DFT results

formula, symmetry, method, remark, formation energy [eV atom⁻¹]
TlIr5, Cmmm, HSE, -, 0.3
MgYIr2Ga2, P-3m1, revTPSS, -, -0.6
Al2Sc4CN, P-3m1, r²SCAN, -, -0.9
AlAgSiTeSe3, P1, LDA, -, -0.4
RbAlO2 (rubidium aluminate), I-42d, MS1, -, -2.7
Zr2HfS3Te3, Cm, r2SCAN+D3(BJ), -, -1.4
ordered YSi0.25Ge0.75, Cm, rev-vdW-DF2, doubtful: it includes the strain energy of another functional's geometry, -0.9
VYN2, R-3m, PET-OMAD-S (machine-learned potential), -, -1.4
α-NaFeO2-type HfSrN2, -, HSE, -, -1.5
AlV, Cmmm, r²SCAN, -, -0.3
HfBiCuS4, Imma, SOGGA11, doubtful: it includes the strain energy of another functional's geometry, -0.8
TiTaGe2Si2, Amm2, GGA-PBEsol, -, -0.4
Ti3FeRh2, P4/mmm, PET-OMat-S (machine-learned potential), -, -0.6
Cu3AgCl4, I-42m, SCAN, doubtful: it includes the strain energy of another functional's geometry, -0.5
NbTi3Si8, Cm, r2SCAN-L, doubtful: it includes the strain energy of another functional's geometry, -0.4
PtCaSr2Ba, P4/mmm, MS-PBEl, -, -0.4